DFT results

Ba, (0001) film, about 14 Å thick, with Ca for the outermost Ba / DFT-HSE06 / work function Φ 2.47 eV
Ta4Cr in I4/m, (100) surface, 3.6 Å film / DFT-HSE06 (remark: doubtful) / work function Φ 3.86 eV
VPd7 in I4/mmm, (100) surface, 5.8 Å film / DFT-r2SCAN / work function Φ 4.83 eV
La₄Sc, film with its surfaces parallel to the (110) planes, ~8 Å thick ({100} of the parent cubic lattice), outermost La replaced by Lu / HISS / work function Φ 2.80 eV
ZrTiNb₂N₄(112̄0) in P3m1, 7.5 Å thick film / DFT-PBEsol / work function Φ 3.85 eV
Fe₅Si(112̄0) in P3̄m1, 7.9 Å thick film / DFT-HSE06 (remark: doubtful) / work function Φ 4.66 eV
Nb₄B₂SnS(112̄0) in P6̄m2, 8.2 Å thick film / DFT-PBEsol / work function Φ 4.04 eV
Nb7Rh6 in R-3m, (10-11) surface, 8.9 Å film / DFT-PBEsol / work function Φ 4.33 eV
FeIr₂Rh(1 0 0) in I4/mmm, 5.7 Å thick film / DFT-r2SCAN / work function Φ 5.02 eV
Y₃ScAg₂(1 1 0) in P4/mmm, 10.0 Å thick film / DFT (LDA) / work function Φ 3.37 eV
Ag₂ClF₂(0 0 1) in Fddd, 9.5 Å thick film / r²SCAN+D3(BJ)-ATM / work function Φ 6.52 eV
U2Pt2In in P4/mbm, (100) surface, 3.8 Å film / PBEsol+D3(BJ)-ATM (remark: not the ground state) / work function Φ 3.59 eV
Rh₂Zn₄GeSi(112̄0) in P6̄m2, 8.1 Å thick film / DFT-PBEsol / work function Φ 4.75 eV
Nb₂CSe₂ in R3̄m, free-standing 2D crystal, 3 monolayers / HSE12s (remark: doubtful: the differences between the cells may be largely numerical noise or rounding) / work function Φ 5.20 eV
La₂IrPd(0 1 0) in P2₁/m, 4.4 Å thick film / DFT-PBEsol / work function Φ 2.44 eV
Zr₂NbCN₂(1 1 0) in I4/mmm, 9.0 Å thick film / DFT-PBEsol / work function Φ 2.71 eV
Ir2PdGa3 in P4/mmm, (110) surface, 4.1 Å film / DFT-r2SCAN / work function Φ 4.99 eV
Ru₂Rh₃Pt₄(0 0 1) in C2/m, 11.6 Å thick film / DFT-r2SCAN / work function Φ 5.36 eV
SrAu₂Sn₂(1 0 0) in P4/nmm, 7.0 Å thick film / DFT-PBEsol / work function Φ 3.92 eV
Ca₂YZn₃, film with its surfaces parallel to the (110) planes, about 8 Å thick, with barium in place of the outermost calcium / DFT-r2SCAN / work function Φ 2.66 eV
LaNi₂In(112̄0) in R3̄m, 6.6 Å thick film / DFT-PBEsol / work function Φ 3.65 eV
ZrNb₂Mo₂(0 0 1) in Cmcm, 4.7 Å thick film / DFT-PBEsol / work function Φ 4.36 eV
Ge₂Te₃ in P3̄1m, free-standing 2D crystal, 2 monolayers / DFT (LDA) / work function Φ 5.18 eV
Ti₂Cu₃Si(101̄0) in P6₃/mmc, 12.6 Å thick film / DFT-HSE06 (remark: doubtful) / work function Φ 3.78 eV
Sc₃RuAl₃Sn₂(101̄0) in P6̄2m, 6.0 Å thick film / DFT-PBEsol / work function Φ 3.95 eV
Sc₂InN₃(1 0 0) in P4/nmm, 8.0 Å thick film / DFT-r2SCAN / work function Φ 3.62 eV
MgY₂Ag(1 1 0) in P4/mmm, 13.0 Å thick film / DFT-PBEsol / work function Φ 3.56 eV
ScZrIrAg(1 1 0) in F4̄3m, 9.3 Å thick film / r²SCAN+SOC / work function Φ 3.88 eV
Rh₂AsSb(0 0 1) in P2₁/c, 14.4 Å thick film / EV93 / work function Φ 4.24 eV
HfZrCS(112̄0) in R3m, 10.1 Å thick film / DFT-PBEsol / work function Φ 3.53 eV
AlB2-type YB₂(101̄1), 20.5 Å thick film / r²SCAN+D3(BJ) / work function Φ 3.20 eV
Ca₆ZnAl(1 0 0) in I4/mmm, 10.5 Å thick film / DFT-PBEsol / work function Φ 2.97 eV